Simulation summary

Formula & Case & Method & Remark & ¹⁷O QCC (C_Q) [MHz] \\
\hline
non-crystalline InGaZnO$_{4}$ & O atom (bonded to 3 In at 2.07 to 2.21 Å), defect-free, quenched sample 6 & LAK on r2SCAN geometries & such values missed their lab check; a learned potential made the glass & 3.86 \\